First-principles data

NiO [Fm-3m], Au substituting for Ni, 6.25% Au
functional: GGA-PBEsol
remark: not the ground state; doubtful: the moment doesn't fit the electron count, so bands are partly filled on this k-mesh
density of states N(E) averaged over approximately E_F ± 0.4 eV: 0.774 states/eV per atom
near-E_F spin polarization: -20.40 %
total magnetic moment per cell: 19.37 μB
max. atomic spin moment m_s: 1.256 μB

C5 Nb1 Si4 [I-4m2], neutral C monovacancy (site 2 of 3), supercell size: 50 atoms
functional: r²SCAN
remark: doubtful: the cells may differ in a second way, such as a distortion that only some of them made, so their differences needn't come from the stated change
density of states N(E) averaged over approximately E_F ± 0.4 eV: 0.275 states/eV per atom

Cd1 Se2 Te2 Zn3 [Cm]
functional: GGA-PBEsol
electron band mass: 0.08 mₑ

lanthanum gold silver germanide (LaAuAgGe2) [I-4m2], (100)-oriented surface, 8.7 Å thick film
functional: r²SCAN
work function: 3.73 eV

Fe-Pt compound FePt2 [I4/mmm], (001)-oriented surface, 17.0 Å thick film
functional: HSE12s
remark: doubtful
work function: 5.22 eV

(100)-oriented C1 N2 Ti3 surface [P4/nmm], 4.5 Å thick film
functional: HSE12s
remark: doubtful
work function: 3.37 eV

Mg-Ag-Cu compound MgAg2Cu [I-4m2], (100)-oriented surface, 7.9 Å thick film
functional: DFT-LDA
work function: 4.30 eV

Se2 Te1 Y2 [Immm]
functional: GW (G0W0 from r2SCAN)
calculated largest spacing between adjacent energy levels near the Fermi level: 2.647 eV
calculated energy of the lowest unoccupied state relative to the highest occupied state: 2.647 eV